Computed values

Q: What does rev-vdW-DF2 give for Zr₃O₂Se₃Te (space group Cm)?
A: The density of states within about 0.4 eV of the Fermi level is 0.190 states/eV per atom.

Task: estimate the BEEF-vdW result for a neutral copper-on-palladium antisite defect (next to 6 Cu and 6 Pd) in Pd₅Cu₄ (space group I4/mmm) (27-atom cell).
Answer: density of states within about 0.4 eV of the Fermi level 0.817 states/eV per atom

Q: What does r²SCAN+SOC give for palladium-site cadmium (site 6 of 7) in Pd₁₃B₂ (space group P1̄) (1 in 26)?
A: The density of states within about 0.4 eV of the Fermi level is 0.720 states/eV per atom.

Task: estimate the HSE06 result for Hf substituting for Y in YNiAl5 (space group P4/mmm) (1 in 4).
Answer: density of states within about 0.4 eV of the Fermi level 0.256 states/eV per atom

Task: estimate the PBEsol result for a neutral copper-site vacancy in Ca₃Cu₂Zn₂Sb₄ (space group P3̄m1) (44-atom cell).
Answer: density of states within about 0.4 eV of the Fermi level 0.121 states/eV per atom

Task: estimate the rVV10 result for cubic perovskite BaNbO₃ (remark: doubtful).
Answer: density of states within about 0.4 eV of the Fermi level 0.294 states/eV per atom

Q: What does HSE06 give for Fe₂PdB₂ (space group P4/mbm)?
A: The density of states within about 0.4 eV of the Fermi level is 0.304 states/eV per atom, the spin polarisation near the Fermi level is -44.78 % and the largest spin moment on one atom is 3.119 μB.

Task: estimate the HSE06 result for scandium-site indium (next to 3 Sb, 2 Sc and 3 Te) in Sc₁₀Sb₃Te₃ (space group P6̄2m) (1 in 20).
Answer: density of states within about 0.4 eV of the Fermi level 0.570 states/eV per atom

Q: What does HSE06 give for a neutral germanium-on-titanium antisite defect (next to 3 Ge, 3 Si and 2 Ti) in ordered Ti₅Ge₁.₅Si₁.₅ (space group Amm2) (32-atom cell)?
A: The density of states within about 0.4 eV of the Fermi level is 0.440 states/eV per atom.

Q: What does r²SCAN-L give for ScRu₃Sn₂ (space group P3̄m1) (remark: doubtful)?
A: The density of states within about 0.4 eV of the Fermi level is 0.510 states/eV per atom.

Q: What does HSE06 give for a neutral ruthenium-site vacancy in V₃RuRh₄ (space group Amm2) (32-atom cell)?
A: The density of states within about 0.4 eV of the Fermi level is 0.528 states/eV per atom, the spin polarisation near the Fermi level is 16.67 %, the net spin moment of the cell is 15.41 μB and the largest spin moment on one atom is 1.922 μB.

Q: What does SOGGA give for nitrogen-site oxygen (site 1 of 3) in Nb₃WCN₃ (space group P3m1) (1 in 12)?
A: The density of states within about 0.4 eV of the Fermi level is 0.119 states/eV per atom.

Q: What does v2-sregTM give for a neutral Ni-on-Mg antisite in MgNi4P2 (space group P42/mnm) (28-atom cell)?
A: The density of states within about 0.4 eV of the Fermi level is 0.572 states/eV per atom.

Task: estimate the mBEEF result for Mg3ZrIr4 (space group Im-3m).
Answer: density of states within about 0.4 eV of the Fermi level 0.353 states/eV per atom

Task: estimate the SCAN+rVV10 result for a neutral germanium-on-zinc antisite defect (site 1 of 2) in Zn₃GeSb₄ (space group I4̄2m) (32-atom cell).
Answer: density of states within about 0.4 eV of the Fermi level 0.377 states/eV per atom

Task: estimate the r2SCAN result for a neutral Ba vacancy in BaPd3Ga2 (space group P6/mmm) (36-atom cell).
Answer: density of states within about 0.4 eV of the Fermi level 0.296 states/eV per atom